We ran r2SCAN+rVV10 on H-covered Rh(111) at a coverage of 1.3 H atoms/nm², starting from the clean surface (0.75 nm² surface cell) (remark: from a provisional projection; its electronic state is in doubt; r2SCAN+rVV10's magnetism here may be an artefact) and found that its mean ICOHP of the intact Rh–Rh back bonds before modification, for surface Rh bonded to 1 H of the added atoms is -1.27 eV and its mean ICOHP per intact Rh–Rh back bond in the modified surface, surface Rh carrying 1 added H is -1.19 eV.